First-principles data

Compound & Space group & Functional & Remark & Formation energy [eV per atom] \\
\hline
Ge$_{3}$Sn & No. 156 & r²SCAN & doubtful: it includes the strain energy of another functional's geometry & 0.07 \\
LiBaTeF & No. 129 & SevenNet-l3i5 (machine-learned potential) & - & -2.33 \\
Mg3ZnF8 & C2/m & WC & - & -3.33 \\
InAgKCsCl$_{6}$ & No. 131 & GGA-PBEsol & - & -1.40 \\